DFT (PBE) run on Zr2SbSi3 (space group C2/m), on the lattice of Zr2GeSi3 finished: electronic DOS in a window of about ±0.4 eV centered on the Fermi energy = 0.409 states/eV per atom
revTPSS run on MoNbO4 (space group Cmmm) finished: electronic DOS in a window of about ±0.2 eV centered on the Fermi energy = 0.583 states/eV per atom
PBE+D3(BJ) run on ordered W0.5Mo0.5S1.75Se0.25 (space group Pm), -0.5% (001) biaxial strain finished: lattice constant a = 5.462 Å, lattice constant b = 3.154 Å, c-axis lattice parameter = 12.30 Å, volumetric mass density = 6.839 g/cm³, mean nearest-neighbour (NN) spacing = 2.409 Å, shortest bond length from Se to its first coordination sphere = 2.515 Å
DFT (PBE) run on tin dioxide (SnO2) (space group Pbcn), at the lattice parameters of TiO2 finished: mean nearest-neighbour (NN) spacing = 1.960 Å, avg. NN distance at the Sn site (6 neighbors) = 2.007 Å